[r2SCAN] Lu3Ba3H2O6F in C2: K_0 = 99 GPa
[r2SCAN+rVV10] GeSb4Te4 in P-3m1: ΔE_f = -0.07 eV atom⁻¹
[r2SCANh] ReAl7In8Cu16S32 in P-4: ΔE_f = -0.79 eV atom⁻¹
[RPBE] Ti6CCl14 (010) in Cmce (remark: relaxed again to a b axis 26% longer than its try's): H adsorption energy (RPBE) = 1.55 eV
[r2SCAN] VNb11B23H in Cm: computed bandgap energy = 0.00 eV
[r2SCAN+rVV10] Os2HfSn in Fm-3m: volume per atom = 16.6 Å3/atom
[r2SCAN] CrB-type AlHf (010) in Cmcm: surface formation energy = 1.88 J/m²
[r2SCAN] LaInN2 in Pnma: net magnetization = 0.00 μ_B/atom
[r2SCAN] LaPt in P63/mmc: mass density = 10.42 g cm⁻³, energy above the lowest-energy combination of other phases = 54 meV atom⁻¹, cohesive energy = 6.02 eV atom⁻¹, density of states at the Fermi level = 0.57 per eV per atom
[r2SCAN] Ga2ZnGeAsP3 in P212121: K_0 = 82 GPa
[r2SCAN] KSr2Si2PN6 in P21/c, (100) surface: surface formation energy = 0.26 J/m²
[PBEsol, with the gap widened to HSE06's] BeZnSe2 in Pmc21, carriers: holes: ion-clamped dielectric constant (E_g increased to the HSE06 value) = 5.7, static permittivity ε_s (HSE06-corrected band gap) = 8.2
[the study of a defect in HSE06 (on r2SCAN's structures)] Cs2RbGaO3 in C2/m, F on O's site: HSE06 defect acceptor level above the VBM = 3.43 eV, HSE06 depth of the defect's deepest level from the nearer band edge = 0.73 eV, dopant donor level below the CBM (HSE06) = 0.73 eV
[r2SCAN+rVV10] K3CsSi2As4 in Pmma: ΔE_f = -0.47 eV atom⁻¹
[HSE06] SnWO4 (stannous tungstate) in P21/c: ΔE_f = -1.83 eV atom⁻¹ [expt.: SnWO4 (phase not stated): formation enthalpy = -1163 kJ/mol (298 K)]
[r2SCAN] W3TiGaSi8N16 in P-6m2: net magnetization = 0.00 μ_B/atom
[r2SCAN] Ru4PbAg3O12 in R3m: mass density = 7.20 g cm⁻³, energy above the lowest-energy combination of other phases = 50 meV atom⁻¹, cohesive energy = 4.42 eV atom⁻¹, density of states at the Fermi level = 0.22 per eV per atom
[r2SCAN+rVV10] Zn4Se3Cl2 in P21: computed bandgap energy = 2.01 eV
[r2SCAN] MgCuAs in F-43m, (110) surface (remark: perhaps lowered by a distortion): surface formation energy = 0.89 J/m²
[r2SCAN+rVV10] Cs2NaInBi2 in Ibam: mass density = 5.61 g cm⁻³, cohesive energy = 2.31 eV atom⁻¹
[an optimally tuned hybrid (PBE-based, with a spin-orbit correction)] PtGe3O8 in P-421m: min. direct gap minus E_g (optimally tuned hybrid DFT) = 0.00 eV
[r2SCAN] InAuO2 in P63/mmc (remark: with spin-orbit coupling): energy above the lowest-energy combination of other phases = 41 meV atom⁻¹
[r2SCAN] Si2As2H7 in P-1: ΔE_f = 0.03 eV atom⁻¹
[DD-r2SCANH with spin-orbit coupling] Sn5Zn3Hg2P10 in Fdd2: computed bandgap energy = 1.18 eV